Simulation summary

Task: estimate the B3LYP-D4/C-PCM with no outer waters result for aqueous [MoO2(C4H4O6)(OH)(H2O)]⁻ (distorted octahedral, singlet, ligand bound by 1 alcohol O and 1 carboxyl O, protonated at alcohol O and carboxyl O; ligand, in any protonation state: L-tartrate).
Answer: bond length from Mo to the ligand's alcohol O 1.955 Å, Mo–O coordination distance for the bound carboxyl group 2.240 Å, r(Mo-oxo) 1.714 Å, Mo–OH distance 1.928 Å and molybdenum–water bond length 2.426 Å